{"compound": "rutile GeO2", "space_group": "P42/mnm", "system": "C on O's site, charge -1, 1 unpaired electron, no free-carrier scattering, 1e20 defects/cm³", "method": "HSE06 (partly with r2SCAN force constants) + T-matrix and Boltzmann transport", "remark": "the same calculation in r2SCAN missed its lab check on dopants that give free carriers; the defect's scattering is probably a little low; leaves out scattering by the defect's spin or reorientation", "mode-averaged phonon-defect scattering rate at ν = 1.5 THz [ns⁻¹]": 0.083, "mode-averaged phonon-defect scattering rate at ν = 2 THz [ns⁻¹]": 0.25, "mode-averaged phonon-defect scattering rate at ν = 3 THz [ns⁻¹]": 1.5, "mode-averaged phonon-defect scattering rate at ν = 4 THz [ns⁻¹]": 10, "mode-averaged phonon-defect scattering rate at ν = 6 THz [ns⁻¹]": 53, "mode-averaged phonon-defect scattering rate at ν = 8 THz [ns⁻¹]": 33}